ScTaSbP in #187, ε = +2.4% along [1-100], all other strain components zero | PBEsol | mean distance to the nearest neighbour: 2.610 Å | shortest distance from Ta to its first shell of neighbours: 2.488 Å | longest distance from Ta to its first shell of neighbours: 2.501 Å
Sc7AlN8 in Cm, on the lattice of In7AlN8 | r²SCAN | mean distance to the nearest neighbour: 2.080 Å | mean distance from the Sc site to its 4 nearest neighbours: 2.148 Å
Ga2SeTe2, sheet | PBEsol | mean distance to the nearest neighbour: 2.663 Å | height between the outermost atoms: 6.580 Å | lattice constant a: 3.840 Å | mean distance from the Ga site to its 6 nearest neighbours: 2.772 Å
PbSnSe$_{2}$ in #47, same cell size and shape as PbSnS$_{2}$ | PBEsol | mean distance to the nearest neighbour: 2.912 Å | mean distance from the Se site to its 6 nearest neighbours: 2.920 Å
In$_{4}$Ga$_{3}$AlN$_{8}$ in #81, (001) in-plane biaxial strain of +3%, no out-of-plane cell relaxation | PBEsol | mean distance to the nearest neighbour: 2.033 Å | shortest distance from In to its first shell of neighbours: 2.177 Å | longest distance from In to its first shell of neighbours: 2.194 Å
GeBi2Te4, sheet, +2% biaxial strain in its plane | PBE | mean distance to the nearest neighbour: 3.057 Å | height between the outermost atoms: 11.12 Å | shortest distance from Te to its first shell of neighbours: 2.883 Å | longest distance from Te to its first shell of neighbours: 3.360 Å
YGa$_{2}$AlN$_{4}$ in #6, (001) in-plane biaxial strain of -2.4%, no out-of-plane cell relaxation | LDA | mean distance to the nearest neighbour: 1.901 Å | shortest distance from Y to its first shell of neighbours: 2.094 Å | longest distance from Y to its first shell of neighbours: 2.247 Å
Sr2HfZrO6 in Pmm2, on the lattice of Sr2HfTiO6 | PBEsol | mean distance to the nearest neighbour: 2.115 Å | mean distance from the Zr site to its 6 nearest neighbours: 2.017 Å
ordered Mg$_{0.25}$Hg$_{0.25}$Zn$_{0.5}$ in #225, same cell size and shape as MgAuZn$_{2}$ | PBEsol | mean distance to the nearest neighbour: 2.720 Å | mean distance from the Hg site to its 8 nearest neighbours: 2.720 Å
YLaCl$_{6}$ in #174, (0001) in-plane biaxial strain of +3%, no out-of-plane cell relaxation | r²SCAN | mean distance to the nearest neighbour: 2.881 Å | shortest distance from Cl to its first shell of neighbours: 2.840 Å | longest distance from Cl to its first shell of neighbours: 3.559 Å
FeP$_{2}$ in #58, same cell size and shape as FeAs$_{2}$ | PBEsol | mean distance to the nearest neighbour: 2.349 Å | mean distance from the P site to its 4 nearest neighbours: 2.366 Å
Zr$_{3}$Mn$_{3}$Bi$_{2}$ in #155, same cell size and shape as Zr$_{3}$Mo$_{3}$Bi$_{2}$ | PBE | mean distance to the nearest neighbour: 2.769 Å | mean distance from the Mn site to its 14 nearest neighbours: 3.181 Å